With detailed balance with unit sticking on rev-vdW-DF2, we obtain for Al(C2H5)2I adsorbed on Al-terminated theta-CuAl2(001) (remark: this method missed its lab check on binding energies) a log10(kd/s⁻¹) for desorption at 200 °C of 1.6, a log10(kd/s⁻¹) for desorption at 300 °C of 4.4 and a log10(kd/s⁻¹) for desorption at 400 °C of 6.3. With detailed balance with unit sticking on rev-vdW-DF2, we obtain for CH3CCH on the Si-terminated IrSi(011) surface (axes b < a < c) (remark: this method missed its lab check on binding energies) a log10(kd/s⁻¹) for desorption at 200 °C of -4.3, a log10(kd/s⁻¹) for desorption at 300 °C of -0.4 and a log10(kd/s⁻¹) for desorption at 400 °C of 2.3. Calculations on cyclo-CH2CH2CH2CHCH/IrAl(110) (Al/Ir termination) with detailed balance with unit sticking on r2SCAN+rVV10//rev-vdW-DF2 (remark: the same calculation in rev-vdW-DF2 missed its lab check on binding energies) yield a log10(kd/s⁻¹) for desorption at 200 °C of 0.9, a log10(kd/s⁻¹) for desorption at 300 °C of 3.9 and a log10(kd/s⁻¹) for desorption at 400 °C of 5.9. Calculations on CH3CN adsorbate on CoSi2(111), Si-terminated with detailed balance with unit sticking on r2SCAN+rVV10//rev-vdW-DF2 (remark: the same calculation in rev-vdW-DF2 missed its lab check on binding energies) yield a log10(kd/s⁻¹) for desorption at 200 °C of 1.8, a log10(kd/s⁻¹) for desorption at 300 °C of 4.5 and a log10(kd/s⁻¹) for desorption at 400 °C of 6.4. Calculations on Ti(CH3CH(CH3)O)4 adsorbed on Si-terminated C49-TiSi2(021) (axes a < c < b) with detailed balance with unit sticking on optB88-vdW//rev-vdW-DF2 (remark: the same calculation in rev-vdW-DF2 missed its lab check on binding energies) yield a log10(kd/s⁻¹) for desorption at 200 °C of 0.7, a log10(kd/s⁻¹) for desorption at 300 °C of 4.3 and a log10(kd/s⁻¹) for desorption at 400 °C of 6.7. With detailed balance with unit sticking on RPBE//rev-vdW-DF2, we obtain for BHF2 adsorbed on Mo(321) (remark: the same calculation in rev-vdW-DF2 missed its lab check on binding energies) a log10(kd/s⁻¹) for desorption at 200 °C of 11.2, a log10(kd/s⁻¹) for desorption at 300 °C of 12.1 and a log10(kd/s⁻¹) for desorption at 400 °C of 12.7. With detailed balance with unit sticking on r2SCAN+rVV10//rev-vdW-DF2, we obtain for C2H6 on Ni-terminated δ-Ni2Si(100), axes b < a < c (remark: the same calculation in rev-vdW-DF2 missed its lab check on binding energies) a log10(kd/s⁻¹) for desorption at 200 °C of 9.9, a log10(kd/s⁻¹) for desorption at 300 °C of 10.7 and a log10(kd/s⁻¹) for desorption at 400 °C of 11.2. With detailed balance with unit sticking on rev-vdW-DF2, we obtain for MoF6 adsorbed on Si-terminated Mo3Si(110) (remark: this method missed its lab check on binding energies) a log10(kd/s⁻¹) for desorption at 200 °C of -5.2, a log10(kd/s⁻¹) for desorption at 300 °C of -1.6 and a log10(kd/s⁻¹) for desorption at 400 °C of 0.8.